Computed values

At the GGA-PBEsol level, Sn2Pt2S2Te5Se (Cm) (remark: doubtful) shows an a of 11.09 angstrom.
At the r2SCAN+D3(BJ) level, zinc-blende SrO (F-43m) shows a calculated direct band gap of 3.785 eV. As measured, SrO (phase not stated) has a smallest direct gap of 5.79 eV (2 K, at X).
At the GGA-PBEsol level, Mo2TaVC4 (R-3m) shows a DOS within ~0.2 eV of EF of 0.523 states/eV per atom, a shear modulus (VRH average) of 197.2 GPa, a Hill-averaged Young's modulus of 496.8 GPa, an elastic stiffness constant C11 of 593.6 GPa, an elastic stiffness constant C12 of 200.9 GPa and an elastic stiffness constant C13 of 240.7 GPa.
According to r2SCAN meta-GGA, Ba6MoWO12 (R-3) has an atomic volume of 18.4 A^3/atom.
According to PBEsol+SOC, MnFe2ZnN (P4/mmm) (-1% biaxial strain parallel to (110)) has a calculated band gap Eg of 0.00 eV.
At the r2SCAN meta-GGA level, CaZrTi2O7 (C2) shows an atomic volume of 14.1 A^3/atom.
At the r2SCAN meta-GGA level, InGa3AlSb5 (R3m) (+2% biaxial strain parallel to (0001)) shows a lattice strain perpendicular to the (0001) planes of -0.952 %.
At the GGA-PBEsol level, scheelite-type BaWO4 (I41/a) shows an orientationally averaged electronic relative permittivity εr,∞ of 3.548, a long-wavelength refractive index n∞ averaged over polarisation directions of 1.884 and a refractive index difference ne − no of 0.002. Measurements on BaWO4 (I41/a) find a refractive index of 1.84 (tetragonal, at 1064 nm).